crystal	symmetry	method	average plasma frequency [eV]
Ti4Os5Al	P4/mmm	r2SCAN, from the Fermi surface	4.33
Rh3ZnAl2	P4/mmm	r2SCAN, from the Fermi surface	4.99